* CoHfS3 (R-3m): r2SCAN+rVV10 heat of formation -1.23 eV per atom
* BaTa₃Zn₅ (#164): r2SCAN heat of formation -0.13 eV per atom
* Rb₃LaF₆ (#14): PBE0 heat of formation -3.42 eV per atom
* Ag₃B₂ (#123): r2SCAN heat of formation 0.39 eV per atom
* NiScAlS₄ (#74): r2SCAN+rVV10 heat of formation -1.34 eV per atom
* YBiIn₂O₆ (#31): r2SCAN+rVV10 heat of formation -2.25 eV per atom
* Sc₂O₂(SeO₃) (#14), no spin: r2SCAN+rVV10 heat of formation -2.68 eV per atom
* InSi₃N₅ (#19): r2SCAN heat of formation -0.96 eV per atom
* CaMgO2 (P4/n): r2SCAN heat of formation -2.98 eV per atom
* W₅AuBi (#99): r2SCAN heat of formation 0.05 eV per atom
* FeSi3P5 (P1): r2SCAN+rVV10 heat of formation -0.24 eV per atom
* Ga2TaO5 (Pna21): r2SCAN heat of formation -2.43 eV per atom